DFT results

When AsB₄PSb₂ (R3m, rhombohedral) (-1% strain applied along the [112̄0] axis) is calculated with PBEsol, the strain energy is 1.215 meV per atom and the uniaxial stress (tension positive) is -2.592 GPa.
When ordered Sn₀.₂₅Si₀.₂₅Ge₀.₅ (Pmm2, orthorhombic) (-2.4% strain along [100], no Poisson relaxation) is calculated with PBEsol, the strain energy is 5.714 meV per atom and the uniaxial stress (tension positive) is -3.133 GPa.
We ran PBEsol on CdCl₆RhTl (P312, trigonal) (+1% equibiaxial strain in (101̄0)) and found that its strain energy is 0.489 meV per atom and its mean in-plane stress (negative in compression) is 0.283 GPa.
We ran PBEsol on beta-cristobalite O₂Si (I4̄2d, tetragonal) ((100) in-plane biaxial strain of +4.5%, no out-of-plane cell relaxation) and found that its strain energy is 19.25 meV per atom and its mean in-plane stress (negative in compression) is 4.625 GPa.
We ran PBEsol on Cu2GaBS4 (I-4) (+4.5% uniaxial strain along [100]) and found that its strain energy is 8.776 meV per atom and its uniaxial stress (tension positive) is 4.023 GPa.
We ran r2SCAN on BaMg₂O₃ (Immm, orthorhombic) ((100) in-plane biaxial strain of +1.6%, no out-of-plane cell relaxation) and found that its strain energy is 4.874 meV per atom and its mean in-plane stress (negative in compression) is 3.955 GPa.
We ran CHGNet 0.3.0 (machine-learned potential) on SnSi7 (P3m1) (-1.6% uniaxial strain along [1-100]) and found that its strain energy is 0.768 meV per atom and its uniaxial stress (tension positive) is -0.797 GPa.
We ran HSE06 on Co₄Ga₃Ge (P4/mmm, tetragonal) (+1% strain along [110], no Poisson relaxation) (remark: doubtful) and found that its strain energy is 0.999 meV per atom and its uniaxial stress (tension positive) is 2.302 GPa.
We ran PBEsol+D3(BJ) on Al2Se3 (Cc) (+2% biaxial strain in the (001) plane, other dimensions held) and found that its strain energy is 4.923 meV per atom and its mean in-plane stress (negative in compression) is 1.611 GPa.
When SZn (P3m1, trigonal) (+1% equibiaxial strain in (101̄0)) is calculated with r2SCAN+D3(BJ)-ATM, the strain energy is 1.716 meV per atom and the mean in-plane stress (negative in compression) is 1.407 GPa.
We ran PET-OMat-S (machine-learned potential) on GaIn₂P₃Y₆ (C2/m, monoclinic) ((010) in-plane biaxial strain of +1%, no out-of-plane cell relaxation) and found that its strain energy is 2.083 meV per atom and its mean in-plane stress (negative in compression) is 1.274 GPa.
When Mg2SiO4 (Fd-3m) (+2% biaxial strain in the (110) plane) is calculated with PBEsol, the strain energy is 8.774 meV per atom and the mean in-plane stress (negative in compression) is 7.264 GPa.
When GeTe₂ (Fdd2, orthorhombic) (+3% equibiaxial strain in (001)) is calculated with PBEsol, the strain energy is 6.262 meV per atom and the mean in-plane stress (negative in compression) is 0.901 GPa.
When ordered ScSi₀.₅Ge₀.₅ (Amm2, orthorhombic) (sheared by +3.38% between the [010] and [001] axes) is calculated with PET-OMAD-S (machine-learned potential), the strain energy is 3.441 meV per atom and the shear stress τ is 1.800 GPa.
We ran PET-OMAD-S (machine-learned potential) on RuRhPtAl3 (Amm2) (-1.5% biaxial strain in the (001) plane) and found that its strain energy is 6.747 meV per atom and its mean in-plane stress (negative in compression) is -5.576 GPa.
We ran PBEsol on ordered CdSe₀.₂Te₀.₈ (R3m, rhombohedral) (-3% equibiaxial strain in (0001)) and found that its strain energy is 14.10 meV per atom and its mean in-plane stress (negative in compression) is -2.325 GPa.
When Zr2N (I41/amd) (+3% biaxial strain in the (001) plane) is calculated with PET-OMat-S (machine-learned potential), the strain energy is 27.58 meV per atom and the mean in-plane stress (negative in compression) is 8.233 GPa.
When Cd2HgZn3S6 (P3m1) (-2% biaxial strain in the (10-10) plane) is calculated with PBEsol, the strain energy is 5.806 meV per atom and the mean in-plane stress (negative in compression) is -2.111 GPa.
We ran PET-MAD-S 1.6+D3(BJ) (machine-learned potential) on 3R-S₂W ((0001) in-plane biaxial strain of +2.4%, no out-of-plane cell relaxation) and found that its strain energy is 20.52 meV per atom and its mean in-plane stress (negative in compression) is 7.575 GPa.
When ordered AuBr₀.₅I₀.₅ (P4̄2₁m, tetragonal) (+1% strain applied along the [110] axis) is calculated with PET-MAD-S 1.6+D3(BJ) (machine-learned potential), the strain energy is 0.121 meV per atom and the uniaxial stress (tension positive) is 0.137 GPa.
When Ba₃In₂O₆ (I4/mmm, tetragonal) ((110) in-plane biaxial strain of +2%, no out-of-plane cell relaxation) is calculated with BEEF-vdW, the strain energy is 8.145 meV per atom and the mean in-plane stress (negative in compression) is 3.682 GPa.
When Ga₅InSb₆ (R3, rhombohedral) (-2% equibiaxial strain in (0001)) is calculated with LDA, the strain energy is 9.481 meV per atom and the mean in-plane stress (negative in compression) is -2.707 GPa.
We ran PBEsol on Cu2ZnSnSe4 (I-42m) (-2.4% uniaxial strain along [110], other dimensions held) and found that its strain energy is 4.380 meV per atom and its uniaxial stress (tension positive) is -2.629 GPa.
We ran HSE12s+SOC on As₂CaLaPd₂ (P3̄m1, trigonal) (+2.4% strain applied along the [112̄0] axis) (remark: doubtful) and found that its strain energy is 4.157 meV per atom.
We ran MACE-MPA-0 (machine-learned potential) on Ni3Si (Pm-3m) (+6.75% shear strain between [110] and [001]) and found that its strain energy is 20.04 meV per atom and its shear stress τ is 8.771 GPa.
When K3In2Br5 (I4/mmm) (+3.38% shear strain between [110] and [001]) is calculated with r2SCAN+SOC, the strain energy is 0.452 meV per atom and the shear stress τ is 0.119 GPa.
We ran PET-OMAD-S (machine-learned potential) on orthorhombic P₂W (+2% equibiaxial strain in (001)) and found that its strain energy is 12.45 meV per atom and its mean in-plane stress (negative in compression) is 6.808 GPa.
We ran LDA on AlAs₃Ga₃P (Pmm2, orthorhombic) (-1.5% strain applied along the [010] axis) and found that its strain energy is 1.923 meV per atom and its uniaxial stress (tension positive) is -1.871 GPa.
We ran r2SCAN on MgY3N (Pm-3m) (+1.5% biaxial strain in the (001) plane) and found that its strain energy is 4.254 meV per atom and its mean in-plane stress (negative in compression) is 1.839 GPa.
When BeGeK₂Te₄ (I4̄, tetragonal) ((001) in-plane biaxial strain of +3%, no out-of-plane cell relaxation) is calculated with PET-OMat-S (machine-learned potential), the strain energy is 10.57 meV per atom and the mean in-plane stress (negative in compression) is 1.488 GPa.
We ran r2SCAN on C40 CrSi2 (P6222) (-3.6% uniaxial strain along [0001]) and found that its strain energy is 21.22 meV per atom and its uniaxial stress (tension positive) is -16.80 GPa.
When SnPb3STeSe2 (Pmm2) (-1% uniaxial strain along [100]) is calculated with PET-OMat-S (machine-learned potential), the strain energy is 0.370 meV per atom and the uniaxial stress (tension positive) is -0.400 GPa.